Calculated properties

a-HfO2–SiO2–MgO (57 mol% HfO2, 24 mol% SiO2, 19 mol% MgO) / r2SCAN+rVV10 (remark: a learned potential made the glass; this method failed its lab check; its conductivities tend to be low) / Allen-Feldman thermal conductivity (100 K): 0.363 W/(m K) / Allen-Feldman thermal conductivity (150 K): 0.508 W/(m K) / Allen-Feldman thermal conductivity (200 K): 0.617 W/(m K) / Allen-Feldman thermal conductivity (250 K): 0.696 W/(m K) / Allen-Feldman thermal conductivity (400 K): 0.828 W/(m K) / Allen-Feldman thermal conductivity (500 K): 0.870 W/(m K)
a-N18.18O45.45Si36.36, O_{i}, site mean, εF = ε_VBM, chemical potential taken from the total energy of the O2 molecule / HSE06 (remark: this method failed its lab check in oxides; a learned potential made the glass; HSE06 spreads holes too much in silica; the carrier often lies away from the defect) / formation energy (charge +1): -0.83 eV